DFT results

Within binary-encounter-Bethe (BEB) theory on Hartree-Fock orbitals with an ωB97M-V threshold, gaseous MoI (name: molybdenum monoiodide) (remark: not checked against measurements; its ionization threshold is unsure; Hartree-Fock's electronic state may differ from DFT's) is found to have a Maxwellian electron-impact ionization rate coefficient at T_e = 2 eV of 1.2e-15 m³/s, a Maxwellian electron-impact ionization rate coefficient at T_e = 3 eV of 7.1e-15 m³/s, a Maxwellian electron-impact ionization rate coefficient at T_e = 5 eV of 3.3e-14 m³/s and a Maxwellian electron-impact ionization rate coefficient at T_e = 10 eV of 1.2e-13 m³/s.
a (001)-cut slab of θ-Al₂O₃ (C2/m) with 4 cationic layers and vacuum on both sides (indexed on a 11.8 × 2.9 × 5.6 Å cell, bare) was studied in LDA on r2SCAN+rVV10 geometries (remark: not checked against measurements; it may have no barrier to the lower form; only metastable), where its surface energy per unit area (mean of both faces) equals 2.56 J/m^2, its energy relative to the bulk α (corundum, R-3c) phase equals 811.0 meV per cation and its magnitude of the vacuum potential step across the slab equals 0.00 eV.
gaseous Ti(NH2)2⁺ (doublet, cation of: diamidotitanium) was studied in ωB97X-D3(BJ), where its net atomic charge of titanium in the Hirshfeld scheme equals 1.02 e, its Hirshfeld charge per amido ligand equals -0.01 e, its spin population (Hirshfeld) of the titanium atom equals 1.02 and its spin population per NH2 ligand (Hirshfeld) equals -0.01.
Within ωB97M-V/SMD//B3LYP-D4, Ge–Ge bond scission in the Ge model cluster Ge(GeH₃)₂(OH)–GeH₃ by F⁻(aq) (3 further explicit waters, etchant at 1 mol/L, direct path with no adduct) (remark: this method missed its lab check; ωB97M-V's barriers for Ge and SiGe are far above those from measured etch rates) is found to have a ΔE‡_elec(gas) contribution to ΔG‡ (25 °C) of -1.6 kJ mol⁻¹, an implicit solvation term in ΔG‡ (25 °C) of 83.4 kJ mol⁻¹, a ΔZPVE term in ΔG‡ (25 °C) of -8.1 kJ mol⁻¹, a thermal enthalpy component of the free energy barrier at 25 °C of -0.6 kJ mol⁻¹ and an entropic barrier −TΔS‡ at 25 °C of 56.7 kJ mol⁻¹.
Within DFT (PBEsol), the band of the bend of OH bonded to three In (the higher in wavenumber of 2 such; one mode per cell) at the reacting site after the step O-H* + HfCl4 → O-HfCl3* + HCl on hydroxylated bixbyite In2O3(111), with 3.4 bridging OH per nm² (1.8 nm² cell) (remark: such values missed their lab check in r2SCAN+rVV10; the product may have lower forms) is found to have a harmonic vibrational frequency of 853 cm-1.
Within r2SCAN+rVV10, orthorhombic antipolar HfO₂ (space group No. 61, Pbca) containing scandium on 12.5% and niobium on 12.5% of its cation sites (stress-free, one quasi-random Hf24Sc4Nb4O64 cell) (remark: not checked against measurements) is found to have an energy referenced to the polar Pca21 structure of -17.6 meV per formula unit.
gaseous SeMeEt was studied in PBE0-D3(BJ), where its minimum Se-C distance from the central atom to a ligand equals 1.941 angstrom, its r_max(Se–C), central atom to ligand equals 1.951 angstrom, its IAO charge on the central Se equals 0.13 e and its central-atom Se charge from Bader charge analysis equals 0.16 e.
A technetium interstitial (Tcᵢ) in diamond cubic Si (net spin 0 μB at charge +1 and 1 μB at charge 0) was studied in DD-r2SCAN, where its (0/+) thermodynamic transition level above the valence band edge equals 0.56 eV and its donor ionization energy (0/+) equals 0.59 eV.
Within r2SCAN meta-GGA, the bcc W(110) / 3.5 N atoms per nm² / bcc W(110) junction (listed from the bottom up, close-packed rows parallel) (remark: an idealized interface) is found to have a σ_Bader(N) of -5.3 e/nm².
Within HSE06 ΔSCF on r2SCAN geometries, a carbon interstitial (Cᵢ) in low quartz (SiO₂) (charge -2, atom: O with 1 C at 1.45 Å and 1 Si at 1.72 Å, part of the defect) (remark: such values missed their lab check) is found to have an O 1s core-level shift (CLS) referenced to the ideal bulk crystal of -4.21 eV.
Within HSE06 hybrid DFT, O-deficient site (V_O) with 2 H added, close to the a-SiO₂/a-InGaZnO₄ interface (0.3 Å into the amorphous SiO2 from interface 1) (remark: one site in one model; the passivant doesn't stay bonded at the defect; its depth differs with its charge) is found to have a spin-only total magnetic moment of the supercell, charge state +4 of 0.00 Bohr magnetons.
Within scalar-relativistic PBE0, a two-atom system of uncharged Li and Hf in free space (lowest electronic state found, spin-unrestricted) (remark: unlike r2SCAN's) is found to have a 2M_S at R = 0.45 Å of 1 and a 2M_S at R = 1.8 Å of 1.
Within ωB97M(2)//PBE0-D3(BJ), the gas-phase reaction Si(NMe2)(OiPr)3 → Si(OiPr)3 + NMe2 (remark: not checked against measurements) is found to have an enthalpy of bond dissociation at 298 K of 437.7 kJ mol⁻¹.
interfacial C in the Mo(110)/Ti-TiN(111) coincidence interface (Ti-terminated TiN) (one solute atom per 0.98 nm², matched at 14:13 surface cells, rotated by 0.8°, TiN strained by 0.2% and -2.7%) was studied in RPBE (remark: the same calculation in r2SCAN missed its lab check; an idealized interface, with no sites tried inside the TiN), where its change in Griffith work of interfacial separation per solute atom (Rice-Wang, negative if embrittling), solute on the TiN fracture surface equals 0.69 eV.
gaseous GaH3(NHMe2) (name: (dimethylamine)trihydridogallium) was studied in ωB97M-V//ωB97X-D3(BJ) (remark: not checked against measurements; the ion is at best metastable; a dipole-bound anion wouldn't show in this basis), where its adiabatic electron affinity (optimised anion fragmented but still loosely held together) equals -0.48 eV.
A defect pair of a fluorine substitutional on carbon and a carbon vacancy defect (F(C)–Vac(C)) in 4H-SiC (space group No. 186) (4H polytype, charge 0, spin 1/2, on the quasi-cubic site of C and the quasi-cubic site of C, about C1 symmetry, nucleus: C with 4 Si at 1.86 to 1.89 Å, 1.86 Å from the atom with the most spin) was studied in DD-PBE0 on HSE06 geometries, where its ¹³C isotropic hyperfine parameter a_iso equals 3.22 MHz, its dipolar ¹³C hyperfine coupling constant T (A∥ = a_iso + 2T) equals 3.19 MHz and its Voronoi atomic spin population ρ equals 0.034 electrons.